DFT results

Task: estimate the EV93 result for La3RuSn(0 1 0) (P21/m) (film 10.9 angstroms in thickness).
Answer: DOS near E_F (about ±0.2 eV) 0.834 states/eV per atom

Task: estimate the r2SCAN+rVV10 result for a neutral Ba vacancy in BaHAt (P4/nmm) (24-atom cell).
Answer: calculated maximum bandgap in the neighbourhood of the Fermi energy 3.224 eV and calculated energy gap between occupied and unoccupied states 0.000 eV

Task: estimate the AM05 result for a neutral vacancy on the Ag sublattice (V_Ag) (site 2 of 4) in Ag5Cu3 (Cm) (supercell of 32 atoms).
Answer: DOS near E_F (about ±0.4 eV) 0.285 states/eV per atom

Task: estimate the r²SCAN result for a neutral Ag vacancy in SrYAgSe3 (C2/m) (36-atom cell).
Answer: mean outward displacement of first-shell atoms from the defect site -0.056 angstrom and largest displacement magnitude among host-lattice atoms 0.602 angstrom

Q: What does HSE give for CuAsO4(1 1 0) (I41md) (film 6.7 angstroms in thickness)?
A: The ionization energy is 8.90 eV.

Task: estimate the r²SCAN result for Pb substituting for Si (next to 4 Si and 4 Zr) in ZrSi2 (C2/c) (1 in 20).
Answer: substitution energy 1.44 eV

Q: What does r²SCAN give for CaPdAgZn(11-20) (R3m) (film 6.6 angstroms in thickness)?
A: The DOS near E_F (about ±0.2 eV) is 0.376 states/eV per atom.

Q: What does r²SCAN give for Be2Mg5ZnS8 (C2)?
A: The effective mass of electrons is 0.44 m₀.

Task: estimate the r²SCAN result for TaWN(11-20) (P3m1) (film 4.6 angstroms in thickness).
Answer: E_surf 2.43 J m-2

Q: What does r²SCAN give for Fe5Pt (R-3m) (remark: not the ground state)?
A: The calculated bandgap is 0.00 eV.

Task: estimate the WC result for a rubidium dopant on a potassium site in K2HfH6 (P-62m) (25% Rb doping).
Answer: calculated maximum bandgap in the neighbourhood of the Fermi energy 3.632 eV and calculated energy gap between occupied and unoccupied states 3.632 eV

Q: What does PET-OMat-S (machine-learned potential) give for AgAu3In (C2/c)?
A: The ΔE_f is -0.12 eV atom⁻¹.

Task: estimate the MS-B86bl result for a neutral native N interstitial (N_i) in Sc3GeN2 (P63/mmc) (supercell of 36 atoms).
Answer: DOS near E_F (about ±0.4 eV) 0.208 states/eV per atom

Q: What does HSE give for BaPdS2(1 1 0) (Cmcm) (film 5.7 angstroms in thickness)?
A: The E_surf is 0.35 J m-2.

Q: What does optB88-vdW give for the (111) surface of Rh6Al2B (Fm-3m) (4.5 Å film) (remark: doubtful: it includes the strain energy of another functional's geometry)?
A: The E_surf is 2.15 J m-2.

Q: What does r2SCAN+D3(BJ) give for a neutral vacancy on the C sublattice (V_C) in Y4CSn2 (I4/mmm) (supercell of 35 atoms) (remark: doubtful: the moment doesn't fit the electron count, so bands are partly filled on this k-mesh)?
A: The calculated energy gap between occupied and unoccupied states is 0.000 eV.

Task: estimate the BEEF-vdW result for an O dopant on a N site (O_N) (site 1 of 2) in Al4N3P (Cmc21) (1-in-18 replacement).
Answer: total magnetization of the cell 0.999 Bohr magnetons and maximum atom-resolved spin moment 0.069 Bohr magnetons

Task: estimate the GGA-PBEsol result for La6Te3SeS2 (C2/m).
Answer: V/N 28.9 Å³/atom

Q: What does HSE give for Nb2CSb(11-20) (R-3m) (film 11.4 angstroms in thickness)?
A: The DOS near E_F (about ±0.2 eV) is 0.500 states/eV per atom.

Q: What does EAM (force field) give for Ti4FeNi(1 0 0) (Cmmm) (film 8.4 angstroms in thickness)?
A: The E_surf is 1.60 J m-2.

Task: estimate the MACE-MPA-0 (machine-learned potential) result for Ni2AuAg3Pd6In3 (Cm).
Answer: Γ-point frequency of the computational cell's topmost phonon branch 196.5 cm^-1 and excess enthalpy over a mechanical mixture of R3m AuAgPd2In and R3m NiAgPd2In 8.192 meV/atom

Task: estimate the PET-OMat-S (machine-learned potential) result for Cu2SnS2Se(1 1 0) (Cmc21) (film 17.3 angstroms in thickness).
Answer: E_surf 0.37 J m-2

Q: What does vdW-DF2 give for a neutral Sr vacancy in Sr2Pt3PdAl4 (P-4m2) (30-atom cell, from the pure elements) (remark: doubtful: it includes the strain energy of another functional's geometry)?
A: The formation enthalpy is 2.25 eV.

Q: What does PBEsol+DMFT give for Ti2NiAs(0 1 0) (P21/m) (film 5.4 angstroms in thickness)?
A: The maximum long-time d-shell magnetic moment in the paramagnetic phase is 0.326 Bohr magnetons, the largest instantaneous d-shell magnetic moment is 1.683 Bohr magnetons and the effective mass enhancement is 1.298.

Q: What does HSE give for AgBi2S3F(0 1 0) (P21/m) (film 7.9 angstroms in thickness)?
A: The E_surf is 0.25 J m-2.

Task: estimate the HSE result for a Mg dopant on a Pb site (Mg_Pb) in galena (PbS) (3.7% Mg doping).
Answer: calculated maximum bandgap in the neighbourhood of the Fermi energy 0.966 eV and calculated energy gap between occupied and unoccupied states 0.966 eV
Experimentally, undoped PbS (galena, Fm-3m) has a band gap of 0.4 eV.

Q: What does PET-OMat-S+D3(BJ) (machine-learned potential) give for MgBi2Te4 (R-3m)?
A: The lowest zone-centre optic mode frequency (negative when imaginary) is 32.55 cm^-1.

Task: estimate the r2SCAN+D3(BJ)-ATM result for a neutral O interstitial (O_i) in VPt14Zn (P4/mmm) (supercell of 32 atoms).
Answer: DOS near E_F (about ±0.4 eV) 0.948 states/eV per atom

Q: What does HSE give for Y3NiIn2Ga3(10-10) (P-62m) (film 6.1 angstroms in thickness) (remark: doubtful: it includes the strain energy of another functional's geometry)?
A: The E_surf is 1.04 J m-2.

Task: estimate the r2SCAN+rVV10 result for Mg2Nb16C9 (C2/m) (middle pair).
Answer: DOS near E_F (about ±0.4 eV) 0.487 states/eV per atom and energy change ΔE on forming the pair from isolated defects -0.191 eV

Q: What does HSEsol give for the (100) surface of Pd5Sn (C2/m) (4.1 Å film) (remark: doubtful: it includes the strain energy of another functional's geometry)?
A: The E_surf is 1.73 J m-2.

Task: estimate the GGA-PBEsol result for MnPt3Sb8 (R-3) (remark: not the ground state).
Answer: V/N 22.4 Å³/atom